When ZrCa₆O₈ (Fm3̄m) is calculated with DFT-HSE06, the maximum directional lattice thermal conductivity κ_lat at T = 600 K (BTE with HSE06 force constants) is 3.52 W/m·K.
When Sr5P8 (C2/m) (temperature: 600) is calculated with DFT-HSE06, the maximum directional lattice thermal conductivity κ_lat at T = 600 K (BTE with HSE06 force constants) is 1.18 W/m·K, the average lattice thermal conductivity without isotope scattering at 600 K from the Boltzmann transport equation using HSE06 is 1.09 W/m·K, the proportion of heat-carrying phonon scattering due to 4-phonon interactions at 600 K (Peierls-Boltzmann equation, HSE06 hybrid functional) is 17.2 %, the mean free path above which phonons carry half of the heat at 600 K (Boltzmann transport, HSE06) is 8.5 nm, the lattice thermal conductivity along the a axis at 600 K from the Boltzmann transport equation with HSE06 is 1.07 W/m·K and the κ_L along b at 600 K (BTE, HSE06) is 1.04 W/m·K.